Calculated properties

Task: estimate the HSE06 on r2SCAN geometries (VASP) result for substitutional Ti on the Si site at the (5,3) triple Shockley stacking fault on the (0001) plane in SiC (P63mc) (4H phase, Zhdanov symbol read toward the Si-terminated face, defect charge 0, with respect to its quasi-cubic bulk site) (remark: not checked against measurements).
Answer: site energy E_site in cubic (ABC) stacking at a distance of 0.9 Å from the central plane of the fault in the anion-face direction 0.078 eV, site energy at 1.6 Å from the fault center toward the cation face (hexagonal stacking) 0.087 eV and site energy ΔE in a cubic stacking environment, 4.1 Å from the centre of the planar defect towards the cation-terminated face 0.008 eV